| crystal | symmetry | case | functional | largest moment of an atom by PBEsol+U+V [μB] |
|---|---|---|---|---|
| TiV(PO₄)₃ | R3̄ | element: V | PBEsol+U+V (U and V by linear response) | 0.00 |
| CaVSi₂O₆ | C2/c | element: V | PBEsol+U+V (U and V by linear response) | 2.25 |
| Ac₂AlVO₆ | I4/mmm | element: V | PBEsol+U+V (U and V by linear response) | 1.51 |